amorphous InGaZnO4 (a-InGaZnO4), Zn atom (bonded to 4 O; 3.60 Å from the defect) at an O vacancy holding one H (charge -1; as H on metal; the missing O was bonded to 2 Ga and 1 Zn; nearest metals Zn at 1.6 Å, Ga at 1.8 Å, Ga at 1.9 Å, Zn at 3.2 Å and In at 3.3 Å) | r2SCAN (remark: such values missed their lab check; a learned potential made the glass; it may ionize in a larger cell; metals trap two of the electrons, and in HSE06 such forms are almost never as stable as charge +1) | ⁶⁷Zn C_Q: 26.4 MHz | electric-field-gradient (EFG) asymmetry η: 0.81
amorphous In-Ga-Zn-O (In:Ga:Zn = 1:1:4), Zn atom (neighbours O at 1.95, 1.96 and 1.98 Å; H at 1.70 Å; nearest metal Zn at 2.86 Å; 1.7 Å from the defect) at an O vacancy holding one H (charge +1; as H on metal; the missing O was bonded to 4 Zn; nearest metals Zn at 1.9 Å, Zn at 2.1 Å, Zn at 2.4 Å, Zn at 2.8 Å and Zn at 2.9 Å) | LAK on r²SCAN geometries (remark: such values missed their lab check; a learned potential made the glass) | ⁶⁷Zn C_Q: -5.9 MHz | electric-field-gradient (EFG) asymmetry η: 0.59
amorphous In-Ga-Zn oxide (In:Ga:Zn = 4:1:1), Zn atom (with a share of the trapped electrons; neighbours O at 1.93, 1.94 and 2.15 Å; nearest metal In at 2.64 Å; 1.76 Å from the defect) at an O vacancy holding one H (charge -1; as H on metal; the missing O was bonded to 2 In, 1 Ga and 1 Zn; nearest metals Zn at 1.8 Å, In at 1.8 Å, Zn at 2.5 Å, In at 2.7 Å and In at 3.5 Å) | LAK on r²SCAN geometries (remark: such values missed their lab check; a learned potential made the glass; it may ionize in a larger cell; metals trap two of the electrons, and in HSE06 such forms are almost never as stable as charge +1) | ⁶⁷Zn C_Q: 24.5 MHz | electric-field-gradient (EFG) asymmetry η: 0.33
amorphous In-Ga-Zn-O (In:Ga:Zn = 4:2:3), Zn atom (neighbours O at 1.93, 2.03, 2.31 and 2.31 Å; H at 1.61 Å; nearest metal In at 3.16 Å; 1.61 Å from the defect) at an O vacancy holding one H (charge -1; as H on metal; the missing O was bonded to 3 In and 1 Zn; nearest metals In at 1.9 Å, In at 2.2 Å, In at 2.2 Å, In at 2.4 Å and Zn at 2.9 Å) | LAK on r²SCAN geometries (remark: such values missed their lab check; a learned potential made the glass; it may ionize in a larger cell; metals trap two of the electrons, and in HSE06 such forms are almost never as stable as charge +1) | ⁶⁷Zn C_Q: 26.3 MHz | electric-field-gradient (EFG) asymmetry η: 0.26
amorphous indium zinc oxide with an atomic In:Zn ratio of 1:3, Zn atom (bonded to 3 O; to 4 O without the defect; 2.52 Å from the defect) at an O vacancy (charge +2; the missing O was bonded to 4 Zn; nearest metals Zn at 2.4 Å, Zn at 2.5 Å, Zn at 2.6 Å, Zn at 2.6 Å and Zn at 3.3 Å) | r2SCAN (remark: such values missed their lab check; a learned potential made the glass; includes a lasting rearrangement of the glass) | ⁶⁷Zn C_Q: 53.8 MHz | electric-field-gradient (EFG) asymmetry η: 0.08
amorphous In-Ga-Zn-O (In:Ga:Zn = 1:3:6), Zn atom (bonded to 4 O; 3.85 Å from the defect) at an O vacancy (charge +2; the missing O was bonded to 1 Ga and 2 Zn; nearest metals Zn at 1.9 Å, Ga at 2.4 Å, Zn at 2.5 Å, Ga at 2.8 Å and Zn at 3.6 Å) | HSE06 on r²SCAN geometries (remark: such values missed their lab check; a learned potential made the glass) | ⁶⁷Zn C_Q: 20.0 MHz
amorphous gallium zinc oxide with an atomic Ga:Zn ratio of 1:1, Zn atom (bonded to 4 O; 2.12 Å from the defect) at an O vacancy (charge +2; the missing O was bonded to 1 Ga and 2 Zn; nearest metals Ga at 1.8 Å, Zn at 2.1 Å, Zn at 2.2 Å, Ga at 3.2 Å and Zn at 3.5 Å) | r2SCAN (remark: such values missed their lab check; a learned potential made the glass; the sign means little, as η is near 1) | ⁶⁷Zn C_Q: -19.2 MHz | electric-field-gradient (EFG) asymmetry η: 0.95
amorphous In-Ga-Zn-O (In:Ga:Zn = 2:1:2), Zn atom (bonded to 4 O; 3.70 Å from the defect) at an O vacancy holding one H (charge +1; as H on metal; the missing O was bonded to 3 In and 1 Ga; nearest metals Ga at 1.8 Å, In at 2.4 Å, In at 2.5 Å, In at 2.5 Å and Ga at 3.6 Å) | r2SCAN (remark: such values missed their lab check; a learned potential made the glass) | ⁶⁷Zn C_Q: -25.3 MHz | electric-field-gradient (EFG) asymmetry η: 0.85
amorphous In-Ga-Zn-O (In:Ga:Zn = 5:1:3), Zn atom (bonded to 5 O at 1.98 to 2.08 Å), defect-free quenched configuration #4 | HSE06 on r²SCAN geometries (remark: such values missed their lab check; a learned potential made the glass) | ⁶⁷Zn C_Q: 21.8 MHz
amorphous In-Ga-Zn-O (In:Ga:Zn = 1:1:2), Zn atom (bonded to 5 O; 3.94 Å from the defect) at interstitial H (charge -1; as a hydroxyl; nearest metals Ga at 2.3 Å, Zn at 2.4 Å, Zn at 2.5 Å, Ga at 2.6 Å and In at 2.8 Å) | r2SCAN (remark: such values missed their lab check; a learned potential made the glass; metals trap two of the electrons, and in HSE06 such forms are almost never as stable as charge +1; includes a lasting rearrangement of the glass) | ⁶⁷Zn C_Q: 17.8 MHz | electric-field-gradient (EFG) asymmetry η: 0.64
amorphous In-Ga-Zn-O (In:Ga:Zn = 1:2:1), Zn atom (bonded to 5 O; 3.59 Å from the defect) at an O vacancy holding one H (charge +1; as H on metal; the missing O was bonded to 1 In, 2 Ga and 1 Zn; nearest metals Ga at 1.8 Å, Ga at 2.1 Å, In at 2.2 Å, Zn at 2.4 Å and Zn at 3.6 Å) | LAK on r²SCAN geometries (remark: such values missed their lab check; a learned potential made the glass) | ⁶⁷Zn C_Q: -30.7 MHz
amorphous In-Ga-Zn-O (In:Ga:Zn = 3:1:2), Zn atom (bonded to 5 O; 3.73 Å from the defect) at an O vacancy (charge 0; the missing O was bonded to 2 In, 1 Ga and 1 Zn; nearest metals In at 1.5 Å, In at 1.7 Å, Ga at 2.3 Å, Zn at 2.9 Å and Ga at 3.4 Å) | HSE06 on r²SCAN geometries (remark: such values missed their lab check; a learned potential made the glass; includes a lasting rearrangement of the glass) | ⁶⁷Zn C_Q: 14.9 MHz